crystal, case, method, density of states N(E) averaged over approximately EF ± 0.2 eV [states/eV per atom]
WRu2Si, "(110)-oriented slab, thickness ≈ 8 Å, indices referred to the ordered cell", LDA, 0.780